| compound | symmetry | theory | result |
|---|---|---|---|
| tetragonal MoRuNi₂ | I4/mmm, tetragonal | r²SCAN | near-Fermi-level density of states (DOS, window half-width ≈ 0.2 eV) 1.282 states/eV per atom; average electron speed at the Fermi level 2.640 10⁵ m/s; direction-averaged ω_p 5.170 eV; intraband plasma energy for polarisation parallel to the basal plane 5.223 eV; ħω_p,c 5.062 eV; bulk resistivity × MFP, directional mean 5.863 10⁻¹⁶ Ω m² |
| Al2SiTe | I-42d | HSE06 | calculated E_gap 1.61 eV |
| Pd4Al3Ga | Im-3m | HSE06 | bulk modulus B 165 GPa |
| tetragonal TlGaF₄ | P4/mmm, tetragonal | PET-MAD-S 1.6 (machine-learned potential) | C44 6.18 GPa; VRH Poisson's ratio 0.350 |